DFT results

Formula, Space group, Case, Functional, Remark, Result
GaN, -, "pair made of substitutional Be on the Ga site and substitutional Mg on the Ga site (Be_Ga–Mg_Ga), net spin 1 μB at charge -1 and 0 μB at charge -2", DD-r2SCAN, the pair isn't bound at some charges, (−/2−) thermodynamic transition level above the valence band edge 1.20 eV; (−/2−) thermodynamic transition level below the conduction band edge 2.49 eV
reaction Co(acac)* + H* → Co* + Hacac* on Co/Si-terminated CoSi2(110), -, "Hacac: acetylacetone (enol), acac: acetylacetonate", harmonic transition-state theory on optB88-vdW//rev-vdW-DF2, "the same calculation in rev-vdW-DF2 missed its lab check on barriers; the saddle is only one stage's, and another may be higher; DFT didn't follow the whole path", "log10 of the site-normalized forward rate constant in s⁻¹ at unit coverages, 200 °C -2.5; log10 of the site-normalized forward rate constant in s⁻¹ at unit coverages, 300 °C 0.3; log10 of the site-normalized forward rate constant in s⁻¹ at unit coverages, 400 °C 2.2; log10 of the backward rate constant in site⁻¹ s⁻¹ at 300 °C and unit coverages -0.8"
Co diffusion along the Σ13 (31-40)[0001] symmetric tilt grain boundary in hcp Ru, -, -, RPBE, the same calculation in r2SCAN missed its lab check, "segregation energy, E_seg, with respect to the most stable bulk site in Ru (negative for attraction) -0.45 eV"
SnO2 (P42/mnm) with Te on 4.17% of the Sn sites (1.1×10²¹ cm⁻³), -, "periodic array of neutral dopants, at the undoped r2SCAN lattice, no spin-orbit coupling", LAK on r2SCAN geometries, not checked against measurements, mean energy of the Te p level in the conduction band above the valence band edge 5.42 eV; bottom of the Te p level in the conduction band (above the valence band edge) 5.15 eV; upper bound of the Te p resonance in the conduction band above the VBM 5.52 eV; occupation of the Te p level in the conduction band 0.0 %; share on Te of the Te p level in the conduction band 41 %
quartz (SiO2), P3221, "pair made of substitutional B on the Si site and an interstitial Na atom (B_Si–Na_i), charge -1, spin 1/2, about C1 symmetry", r2SCAN on HSE06 geometries, this charge is never the stable one, N↑ − N↓ summed over all B atoms 0.00 electrons; N↑ − N↓ summed over all Na atoms 0.00 electrons; N↑ − N↓ summed over all O atoms 0.47 electrons; N↑ − N↓ summed over all Si atoms 0.53 electrons
single Co adatom on the Mo_0.75Ti_0.25 top layer of Mo(110), -, -, RPBE, the same calculation in r2SCAN+rVV10 missed its lab check on metal adatoms; functionals disagree on its spin; the added element's arrangement is assumed, atomic adsorption energy with respect to the isolated atom (negative means binding) -3.986 eV
amorphous Ga-Zn oxide (Ga:Zn = 5:1), -, "mean spectrum of 8 random O atoms, defect-free, quenched sample 8, 1 eV broadening, energy scale calibrated to ZnO's measured peak", LAK with a full core hole on r2SCAN geometries, such values missed their lab check; a learned potential made the glass, "photon energy at which the O K-edge absorption cross section first reaches 0.25 Mb 532.74 eV; O K-edge XAS intensity-weighted average energy (IWAE, 528–548 eV) 538.77 eV; position of the only O K-edge absorption peak 534.9 eV"
rutile GeO2, -, "substitutional Pt on the Ge site (Pt_Ge), charge 0, atom: Ge with 6 O at 1.86 to 1.92 Å, 2.9 Å from the defect", r2SCAN ΔSCF, such values missed their lab check, "Ge 2p binding energy shift with respect to the pristine bulk -0.16 eV; initial-state component of the germanium 2p XPS chemical shift, referenced to the defect-free host -0.13 eV; final-state relaxation contribution to the Ge 2p BE shift from the perfect-lattice value -0.03 eV"
reaction Rh(acac)3* + O* → Rh(CH3C(O)CHC(CH2)O)(acac)2* + OH* on Rh(211) precovered with 5.6 O per nm², -, "1.78 nm² cell, acac: acetylacetonate", harmonic transition-state theory on r2SCAN+rVV10//rev-vdW-DF2, "the same calculation in rev-vdW-DF2 missed its lab check on clean surfaces' barriers; the layer rearranges into a higher form than its reference, and a lower one may exist; the slab's lower magnetic state isn't used; may be too fast, as any rise to the separated fragments isn't counted", "log10 of the site-normalized forward rate constant in s⁻¹ at unit coverages, 200 °C 2.4; log10 of the site-normalized forward rate constant in s⁻¹ at unit coverages, 300 °C 4.1; log10 of the site-normalized forward rate constant in s⁻¹ at unit coverages, 400 °C 5.3"
Si(100)(2×1) with two F atoms per dimer (one on each Si), -, "etch step (*Si)2(*SiF)SiF + F2(g) → (*Si)2SiF2 + *SiF2 (F2 breaking the Si-Si dimer bond; doped with P; P in place of a subsurface Si, two bonds from the site), 1.18 nm² cell", r2SCAN+rVV10, "a state is metallic, and so sensitive to the k-mesh; for very heavy doping, and the dopant's effect is uncertain by about 0.1 eV; its k-points omit Γ, so the gap may be too wide", computed thin-slab E_gap incl. surface states after reaction and desorption of any volatile product 0.00 eV
hexagonal Co, P63/mmc, "diffusion of interstitial P, ferromagnetic, at the highest saddle for diffusion in three dimensions, P next to 9 Co", RPBE, -, energy ħω of the lower of the two P modes transverse to the diffusion path (frozen lattice) 65 meV; higher vibrational energy ħω of P perpendicular to the migration path (host atoms fixed) 65 meV
"hydroxyl-terminated β-Ga2O3(010), 5.8 terminal OH and 5.8 bridging OH per nm²", -, "reaction O-InCl2* + H2O → O-InCl(OH)* + HCl (co-reactant's ligand exchange; following O-H* + InCl3 → O-InCl2* + HCl; the grafted In is bonded to one O and two OH of the surface), 1.37 nm² cell", r2SCAN+rVV10, this method missed its lab check on barriers; the barrier may be largely the molecule's release from another site, "E_a from the adsorbed state 1.09 eV; relative energy of the transition state (zero = separated reactants) 0.18 eV; reverse activation energy from the adsorbed products 0.17 eV; overall activation energy, largest rise from any state to a later one, with desorption included 1.29 eV"
"free-standing HfO2 slab (parent phase: tetragonal P42/nmc, orientation: (110), cation layers: 6)", -, "indexed on a 3.6 × 3.6 × 5.2 Å cell, with 1 NH3 taken up on each face per 26 Å² cell", HSE06 on r2SCAN+rVV10 geometries, not checked against measurements; it may have no barrier to the lower form; only metastable, "surface energy per unit area (mean of both faces, relative to the crystal and free NH3 at 0 K) 1.2 J/m²; total energy referenced to the bulk monoclinic (P21/c) crystal and isolated NH3 molecules at T = 0 K 481.6 meV per cation"
"In-Ga-Zn oxide (amorphous, 5:1:6 metal atomic ratio)", -, "O atom (bonded to 1 In, 1 Ga and 2 Zn; 3.75 Å from the defect) at interstitial H (charge -1; as a hydroxyl; nearest metals Zn at 2.3 Å, Zn at 2.4 Å, Zn at 2.5 Å, In at 2.5 Å and Zn at 2.8 Å)", DFT (r2SCAN), "not checked against measurements; a learned potential made the glass; it may ionize in a larger cell; metals trap two of the electrons, and in HSE06 such forms are almost never as stable as charge +1; without the cell's charged background, about 0.2 eV higher per unit of positive charge; with the core hole its sign may differ", initial-state oxygen 1s core-electron binding energy minus its mean value in the film without defects -0.17 eV; initial-state ΔBE(O 1s) vs. the same atom without the defect 0.12 eV
"indium gallium oxide (amorphous, 1 In per 2 Ga)", -, "Ga atom (with a share of the trapped electrons; neighbours O at 1.90, 1.91 and 1.95 Å; nearest metal In at 2.69 Å; 1.46 Å from the defect) at an O vacancy holding one H (charge -1; as H on metal; the missing O was bonded to 1 In and 2 Ga; nearest metals Ga at 1.5 Å, In at 1.6 Å, Ga at 2.3 Å, Ga at 3.3 Å and In at 3.4 Å)", LAK ΔSCF on r2SCAN geometries, "not checked against measurements; a learned potential made the glass; metals trap two of the electrons, and in HSE06 such forms are almost never as stable as charge +1; without the cell's charged background, about 0.2 eV higher per unit of positive charge", Ga 2p BE shift vs. mean Ga BE of the defect-free film -0.65 eV
single S atom on a freestanding h-BN monolayer with one B vacancy, -, -, HSE06-D3(BJ) on r2SCAN+rVV10 geometries, "r2SCAN+rVV10 missed the one such barrier measured; partly strain, at r2SCAN+rVV10's lattice constant", "ΔE from the free atom to the saddle point for through-sheet diffusion -4.15 eV; ΔE_TS (permeation, pristine-sheet adatom reference) -3.37 eV"
Cl-doped wurtzite CdS (P6₃mc) with Cl on 1.39% of the S sites (2.8×10²⁰ cm⁻³), -, "periodic array of neutral dopants, at the undoped r2SCAN+rVV10 lattice, no spin-orbit coupling", DFT (r2SCAN), not checked against measurements, electron Fermi energy (E_F − E_c) with the donors replaced by host atoms and their electrons compensated by jellium 0.680 eV
orthorhombic CaAg2, Imma, -, r2SCAN + Boltzmann transport, this method missed its lab check, "phonon-limited electrical resistivity along a at 373 K 7.22 μΩ·cm; electrical resistivity due to phonon scattering at 373 K, current along b 13.3 μΩ·cm; ρ_ph along the c axis at 373 K 10.1 μΩ·cm; direction-averaged phonon-limited resistivity at 373 K 9.61 μΩ·cm"
"gallium zinc oxide (amorphous, 1 Ga per 2 Zn)", -, "O atom (neighbours Ga at 1.89 Å (which has 3 O), Zn at 1.91 Å (4 O), Zn at 2.01 Å (4 O); 3.41 Å from the defect) at an O vacancy holding one H (charge -1; as H on metal; the missing O was bonded to 1 Ga and 3 Zn; nearest metals Ga at 1.7 Å, Zn at 1.9 Å, Zn at 2.1 Å, Zn at 2.3 Å and Ga at 3.5 Å)", r2SCAN ΔSCF, "not checked against measurements; a learned potential made the glass; metals trap two of the electrons, and in HSE06 such forms are almost never as stable as charge +1; without the cell's charged background, about 0.2 eV higher per unit of positive charge", O 1s BE shift vs. mean O BE of the defect-free film -0.76 eV
SiH3Cl on the Ni-terminated (100) surface of δ-Ni2Si (axes b < a < c) bearing 5.7 CO species per nm², -, 1.05 nm² cell, rev-vdW-DF2, "the layer rearranges into a higher form than its reference, and a lower one may exist; it may split as it lands", q_ads (Bader) 0.00 e; change in work function due to adsorption 0.00 eV; highest harmonic wavenumber of the adsorbate 2190 cm^-1
4H-SiC, P63mc, "Ga on Si's site next to O on C's site, 4H polytype, charge 0, spin 1/2, on the hexagonal site of Si and the quasi-cubic site of C, about C1 symmetry, nucleus: Si with 4 C at 1.88 to 1.90 Å, 2.88 Å from the atom with the most spin", hybrid DFT (HSE06), -, Voronoi spin population of the atom 0.036 electrons; net s-electron spin within the atom's projector augmented-wave sphere 0.006 electrons; integrated p spin density inside the atomic PAW sphere 0.004 electrons; N_d↑ − N_d↓ in the atom's PAW sphere 0.008 electrons
polar o-Hf0.5Zr0.5O2 co-doped on the cation sublattice with La (6.25%) and W (3.12%), -, "stress-free, one quasi-random Zr15Hf14La2WO64 cell, uniform polarization reversal through the tetragonal structure", r2SCAN+rVV10, -, V_TS per cation 34.40 Å³; computed bandgap (at the transition state) 3.4 eV
"In-Ga-Zn oxide (amorphous, 2:1:1 metal atomic ratio)", -, "O atom (bonded to 1 In, 2 Ga and 1 Zn; to 2 Ga and 1 Zn without the defect; 3.09 Å from the defect) at interstitial H (charge +1; as a hydroxyl; nearest metals Ga at 2.4 Å, Ga at 2.6 Å, Ga at 2.8 Å, In at 3.1 Å and Zn at 3.1 Å)", LAK on r2SCAN geometries, such values missed their lab check; a learned potential made the glass, ¹⁷O quadrupole coupling C_Q (eQV_zz/h) -3.58 MHz
zinc-blende InP, F-43m, "C on P's site next to C on P's site, charge +1, spin 1/2, about Cs symmetry, nucleus: P with 4 In at 2.54 to 2.61 Å, 4.88 Å from the atom with the most spin, mean of 2 alike", PBEsol on HSE06 geometries, this charge is never the stable one, Voronoi spin population of the atom 0.031 electrons